{"compound": "amorphous indium-zinc oxide (1:5 In:Zn)", "system": "O atom (bonded to 1 In and 3 Zn at 1.93 to 2.23 Å), defect-free, melt-quenched sample 4", "method": "r2SCAN", "remark": "such values missed their lab check; a learned potential made the glass; the sign means little, as η is near 1", "¹⁷O quadrupolar coupling constant C_Q [MHz]": -2.42, "η_Q": 0.98}
{"compound": "amorphous gallium-zinc oxide (2:1 Ga:Zn)", "system": "O atom (bonded to 1 Ga and 2 Zn; 3.98 Å from the defect) at interstitial H (charge +1; as a hydroxyl; nearest metals Ga at 2.4 Å, Zn at 2.5 Å, Ga at 2.5 Å, Ga at 2.6 Å and Zn at 3.3 Å)", "method": "r2SCAN", "remark": "such values missed their lab check; a learned potential made the glass", "¹⁷O quadrupolar coupling constant C_Q [MHz]": 5.62, "η_Q": 0.15}
{"compound": "amorphous In-Ga-Zn oxide (In:Ga:Zn = 10:1:1)", "system": "O atom (bonded to 3 In and 1 Ga at 1.87 to 2.44 Å), defect-free, quenched sample 7", "method": "HSE06 on r2SCAN geometries", "remark": "such values missed their lab check; a learned potential made the glass", "¹⁷O quadrupolar coupling constant C_Q [MHz]": 3.58}
{"compound": "amorphous indium gallium zinc oxide with an atomic ratio of In:Ga:Zn = 1:3:6", "system": "O atom (bonded to 1 Ga and 3 Zn; 3.05 Å from the defect) at interstitial H (charge +1; as a hydroxyl; nearest metals Zn at 2.3 Å, Zn at 2.4 Å, Zn at 2.5 Å, Ga at 2.8 Å and Zn at 2.8 Å)", "method": "r2SCAN", "remark": "such values missed their lab check; a learned potential made the glass", "¹⁷O quadrupolar coupling constant C_Q [MHz]": 2.66, "η_Q": 0.76}